DFT results

CaTiIrGa in F-43m was studied in PET-OMat-S+D3(BJ) (machine-learned potential), where its incompressibility equals 133 GPa.

Within PET-OMAD-S (machine-learned potential), HfIrCuAl in F-43m is found to have an incompressibility of 173 GPa.

Ta3VFe4P4 in Pm, No. 6 was studied in PET-OMat-S (machine-learned potential), where its incompressibility equals 252 GPa.

In4AlP4As in I-4m2, No. 119 was studied in DFT (PBEsol), where its incompressibility equals 68 GPa.

Within PET-OMat-S (machine-learned potential), Hf2ZrCoCu2Al3 in Amm2, No. 38 is found to have an incompressibility of 126 GPa.

Within MACE-MPA-0 (machine-learned potential), YMnAu4 in P4/mmm, No. 123 is found to have an incompressibility of 104 GPa.

SrNiCu2 in R-3m was studied in MACE-MPA-0 (machine-learned potential), where its incompressibility equals 55 GPa.

SrFeRhAs2 in I-4m2, No. 119 was studied in PET-OMat-S (machine-learned potential), where its incompressibility equals 68 GPa.

Y6In2NO in Fm-3m, No. 225 was studied in hybrid DFT (HSE06), where its incompressibility equals 89 GPa.

BaMgCu2 in R-3m, No. 166 was studied in SevenNet-l3i5 (machine-learned potential), where its incompressibility equals 42 GPa.

Sr2Ni4Mg3Zn3 in Cmmm, No. 65 was studied in PET-OMat-S (machine-learned potential), where its incompressibility equals 61 GPa.

Within PET-MAD-S 1.6+D3(BJ) (machine-learned potential), K2PbSnAs2 in P3m1 is found to have an incompressibility of 29 GPa.

CsRbMg4Hg4As6 in Fmmm, No. 69 was studied in PET-MAD-S 1.6 (machine-learned potential), where its incompressibility equals 29 GPa.

Within MACE-MPA-0+D3(BJ) (machine-learned potential), Li2AlGaSeTe3 in P1, No. 1 is found to have an incompressibility of 36 GPa.

Within DFT (r2SCAN), Sc2AsPO6 in R3m, No. 160 is found to have an incompressibility of 94 GPa.

Sn4PbSe5S in C2/m, No. 12 was studied in PET-MAD-S 1.6 (machine-learned potential), where its incompressibility equals 42 GPa.

Within DFT (r2SCAN), 9R perovskite barium metasilicate is found to have an incompressibility of 150 GPa.

Zr3S2Se4 in P3m1 was studied in MACE-MPA-0+D3(BJ) (machine-learned potential), where its incompressibility equals 35 GPa.

Within MEAM (force field), Pt3Cu2 in P-3m1, No. 164 is found to have an incompressibility of 210 GPa.

Within DFT (LDA), BaTaO3 in Pm-3m, No. 221 is found to have an incompressibility of 210 GPa.

Mo2IrPt5 in Amm2 was studied in MACE-MPA-0 (machine-learned potential), where its incompressibility equals 285 GPa.

Ba6Au3Sb2As in Immm, No. 71 was studied in DFT (PBEsol), where its incompressibility equals 38 GPa.

Within PET-MAD-S 1.6 (machine-learned potential), ZrPd2Au in I4/mmm is found to have an incompressibility of 140 GPa.

Sc2SbSe in C2/m, No. 12 was studied in PET-MAD-S 1.6 (machine-learned potential), where its incompressibility equals 68 GPa.

Within DFT (PBEsol), IrCu3Al6 in P3m1, No. 156 is found to have an incompressibility of 128 GPa.

Within MACE-MPA-0 (machine-learned potential), Ni3Ag3Sn2 in R-3m, No. 166 is found to have an incompressibility of 73 GPa.

NaLi3Ru4O8 in C2/m was studied in MACE-MPA-0 (machine-learned potential), where its incompressibility equals 159 GPa.

cupric oxide (CuO) in P42/mmc, No. 131 was studied in SevenNet-0 (machine-learned potential), where its incompressibility equals 138 GPa.

BaCoGa6 in P4/mmm, No. 123 was studied in hybrid DFT (HSE06), where its incompressibility equals 71 GPa.

Au2In in I4/mcm was studied in PET-OMat-S (machine-learned potential), where its incompressibility equals 77 GPa.

FeCo5Ga4 in P4/mmm, No. 123 was studied in DFT (PBEsol), where its incompressibility equals 201 GPa.

HfTiSe4 in Imma, No. 74 was studied in DFT (PBEsol), where its incompressibility equals 43 GPa.